Computed values

r²SCAN with HSE06 band edges predicts that a VNi2Ga contact to AlSb(001) (remark: this method failed its lab check) has an electron barrier height of 0.98 eV and a hole barrier height of 0.59 eV.

r²SCAN+rVV10 predicts that the Y2C3(100)/Pd(100) interface has a W_sep of 3.49 J/m^2, a minimum distance across the interface d_min of 2.06 Å and a contact potential Vc of -2.25 eV.